Calculated properties

antipolar orthorhombic (Pbca) Hf0.5Zr0.5O2 with Sc on 6.25% of the cation sites and W on 3.12% of the cation sites, stress-free, one quasi-random Zr15Hf14Sc2WO64 cell
functional: r2SCAN+rVV10
unit-cell volume per cation site: 33.09 Å3

Pca2₁ Hf$_{0.5}$Zr$_{0.5}$O$_2$ with 3.12% La on cation sites and 1.56% F on anion sites, zero stress, single Zr$_{16}$Hf$_{15}$LaO$_{63}$F SQS cell, homogeneous polarization switching with polar and spacer layers interchanged
functional: LDA
remark: not checked against measurements
energy offset of the reversed-polarization state from the starting state, without dopant migration: 15.7 meV per formula unit
spontaneous polarization P$_s$ (half the switched charge along c): 54.4 μC cm⁻²

alpha-Al2O3 in R-3c, As on O's site, neutral, 1 unpaired electron, 1e20 defects/cm³, averaged over directions
functional: PBEsol (partly with r2SCAN force constants) + T-matrix and Boltzmann transport
remark: the same calculation in r2SCAN missed its lab check; leaves out scattering by the defect's spin or reorientation
relative reduction in κ$_{ph}$ (300 K): 34 %
defect contribution to the thermal resistivity at room temperature: 14 m K/kW

amorphous Ga-Zn-O with Ga:Zn = 5:1, O atom (bonded to 2 Ga and 1 Zn; 3.25 Å from the defect) at interstitial H (charge -1; as a hydroxyl; nearest metals Ga at 2.3 Å, Ga at 2.5 Å, Ga at 2.6 Å, Zn at 2.7 Å and Ga at 2.9 Å)
functional: HSE06 on r2SCAN geometries
remark: such values missed their lab check; a learned potential made the glass; metals trap two of the electrons; the sign means little, as η is near 1
¹⁷O quadrupole coupling C_Q (eQV_zz/h): -4.49 MHz

HfZrO4 in Pc, Al on Zr's site next to Sc on Hf's site, polar orthorhombic phase, Hf and Zr in alternate (001) planes, charge -1, spin 1/2, about C1 symmetry, nucleus: Al with 6 O at 1.92 to 2.00 Å, part of the defect, 1.94 Å from the atom with the most spin
functional: HSE06
remark: this charge is never the stable one
e²qQ/h of ²⁷Al: 2.99 MHz
EFG asymmetry parameter η: 0.59
Voronoi atomic spin population ρ: -0.008 electrons
PAW-sphere s spin population of the atom: -0.003 electrons
site-projected net spin of p character (PAW sphere): -0.005 electrons
d-projected spin magnetization within the atom's PAW sphere: -0.001 electrons

amorphous-phase InGaZnO$_4$, reaction Ga-O + HCl → Ga-Cl + H-O of one molecule with one Ga-O bond, at one 1.91 Å bond picked for a low transition state and for a low product, with the attacked Ga bonded to 5 O, and the leaving O to 3 Ga at angles of 125° and 131° to the bond, in the product
functional: r2SCAN+rVV10
remark: a learned potential made the glass; other bonds change too; the molecule falls apart with no barrier
Bader charge on Ga at the site of attack: 1.89 e
q$_{Bader}$(leaving O): -1.30 e
q$_{Bader}$(Cl of the molecule): -0.70 e
QTAIM charge of the transferred H atom: 0.62 e

SiO$_2$(0001) α-quartz slab, initially clean with siloxane termination, following replacement of oxygen by chlorine (4.9 O nm⁻², 2 Cl for each), surface area of 1.44 nm² per cell
functional: r2SCAN+rVV10
remark: a rebuilt layer, which a real surface needn't reach; from a provisional projection
mean ICOHP of the intact Si–O back bonds before modification, for surface Si bonded to 1 Cl of the added atoms: -9.09 eV
final-state average ICOHP of the unbroken back bonds to O of surface Si atoms having 1 added Cl neighbours: -8.88 eV

amorphous phase of In-Ga-Zn-O with 2:3:1 cation stoichiometry, O atom (bonded to 1 In and 2 Ga; 2.33 Å from the defect) at interstitial H (charge -1; as a hydroxyl; nearest metals Zn at 2.3 Å, Ga at 2.5 Å, In at 2.7 Å, In at 3.0 Å and Ga at 3.1 Å)
functional: r²SCAN
remark: such values missed their lab check; a learned potential made the glass; it may ionize in a larger cell; metals trap two of the electrons, and in HSE06 such forms are almost never as stable as charge +1; includes a lasting rearrangement of the glass
¹⁷O quadrupole coupling C_Q (eQV_zz/h): 5.43 MHz
EFG asymmetry parameter η: 0.40